| formula | symmetry | functional | result |
|---|---|---|---|
| CrZn5 | Cmmm | PBEsol, quasi-harmonic to first order | mean linear thermal expansion at 300 K by PBEsol 20.3 10⁻⁶/K; mean Grüneisen parameter at 300 K by PBEsol 2.01; thermal pressure coefficient at 300 K by PBEsol 5.87 MPa/K |
| CrMnSi2 | P21 | PBEsol, quasi-harmonic to first order | mean linear thermal expansion at 300 K by PBEsol 6.9 10⁻⁶/K; mean linear thermal expansion from 300 to 1000 K by PBEsol 7.65 10⁻⁶/K; mean Grüneisen parameter at 300 K by PBEsol 1.31; thermal pressure coefficient at 300 K by PBEsol 4.09 MPa/K |